DFT results

Formula	Space group	System	Theory	Remark	γ_surf [J/m2]	measured
LiBiO3	C2/m	(001) surface	r2SCAN	-	0.24	-
ordered AlSb₀.₅As₀.₅(100) surface	Pmn2₁	-	r2SCAN	-	0.59	-
Al₄GeP₃(331) surface	P-43m	-	r2SCAN	-	0.84	-
CaPbTe2	I41/amd	(001) surface	r2SCAN+rVV10	-	0.39	-
Os₄Re₄HfScHo₂(01-12) surface	P3m1	-	r2SCAN	-	2.58	-
LaNi2SbP	P4/nmm	(201) surface, no spin	r2SCAN	-	1.12	-
Nd₂SiO₅(10-1) surface	C2/c	-	r2SCAN	-	1.04	-
AlPd₇Ca₂(001) surface	P4/mmm	-	r2SCAN	-	1.19	-
Hf9Ta7N24	Pm	(10-2) surface	r2SCAN	perhaps lowered by a distortion	1.73	-
Ba₂Li₂AsP(011) surface	Pmmn	-	r2SCAN	-	0.61	-
ZnPt₂Ti(212) surface	P4/mmm	-	r2SCAN	-	1.39	-
Fe₈TaSc₃(103) surface	P-4m2	-	r2SCAN	-	2.29	-
MgIr3Ge2	Pnma	(101) surface	r2SCAN	-	1.57	-
Na2Ba3Sr3Ca2B6N12	P-1	(01-1) surface	r2SCAN	-	0.83	-
KYTe2	R-3m	(0001) surface	r2SCAN+rVV10	-	0.51	-
MgO(10-10) surface	P-6m2	-	r2SCAN	may be polar	1.74	MgO (Fm-3m): mean surface energy 1.2 J/m² (approximate)
LaAcCoAlO6	R3	(10-14) surface, no spin	r2SCAN	-	1.63	-
InCo₂Dy(001) surface	Pmma	-	r2SCAN	-	0.93	-
ordered Ta₀.₅Nb₀.₅C(10-10) surface	P6₃/mmc	-	r2SCAN	-	2.33	-
In₆Au₄K(20-21) surface	P-6m2	-	r2SCAN	-	0.57	-
TaBiCaSrO₆(01-15) surface	R3	-	r2SCAN	-	0.99	-
Ga₃IrBa(101) surface	Imma	-	r2SCAN	-	0.73	-
Hf2AlN MAX phase	P63/mmc	(10-11) surface	r2SCAN+rVV10	-	2.11	-
DyLaO₂Cl₂(103) surface	P4/nmm	-	r2SCAN+rVV10	-	0.88	-
TiZrCuO₅(102) surface	P2₁2₁2₁	-	r2SCAN+U+rVV10	-	1.24	-
Ba5Ag2(TeO6)(PO4)2	R-3m	(0001) surface	r2SCAN	-	0.59	-
HfGe₂(113) surface	P4/nmm	-	r2SCAN	-	1.02	-
Sc13Ru7IrPt6Si	P1	(031) surface	r2SCAN	-	1.91	-
AlZnSiN₃(110) surface	I-42d	-	r2SCAN+rVV10	-	2.59	-
Na2MgSiSe4	C2	(110) surface	r2SCAN	-	0.29	-
warwickite-type MgScO₄B(210) surface	-	-	r2SCAN+rVV10	-	1.02	-
IrCo₃Si₂P₂(010) surface	P2₁	ISPIN = 1	r2SCAN	-	2.05	-